the RPA on the spins' coupling (on r2SCAN+U's orbitals) run on MnAs2O6 in P-31m (remark: too small to rank the orders) finished: RPA energy difference ΔE = E(AFM) − E(FM) = -3 meV per magnetic atom
r2SCAN+rVV10 run on orthorhombic FeIr5(151) surface in #65 finished: surface formation energy = 3.2 J m⁻²
AFQMC on cohesion (with the RPA's size correction) run on trigonal MgZn2P2 in #164 finished: cohesive energy from auxiliary-field quantum Monte Carlo = 2.67 eV atom⁻¹, proportion of the cohesion energy arising from correlation effects = 51.5 %
r2SCAN+rVV10 run on tetragonal AuInTe2 in #121 finished: shear modulus = 8.9 GPa, Young's modulus = 24 GPa